{"compound": "Ni (nickel)", "space_group": "Fm-3m", "system": "(465) face, unreconstructed (111) vicinal", "method": "LDA on rescaled PBEsol geometries", "remark": "not checked against measurements", "E_surf [J/m²]": 2.75, "lab value": "Ni (Fm-3m): mean surface energy 2.28 J/m²"}
{"compound": "substrate-free ZrO₂ film 6 cation layers thick, cut parallel to the (101) plane of the tetragonal P42/nmc crystal", "system": "indexing cell 3.6 × 3.6 × 5.2 Å, 1×2 surface supercell, bare faces, 2 Al-for-Zr and 1 O vacancy per 91 Å² cell, dopants in the surface cation layer", "method": "r2SCAN on r2SCAN+rVV10 geometries", "remark": "not checked against measurements", "dopant solution energy with corundum Al2O3 and monoclinic ZrO₂ as reservoirs [eV per Al]": 0.519, "change in the vacuum level difference across the slab relative to the undoped slab (surface closer to the dopants minus surface farther away) [eV]": 0.07}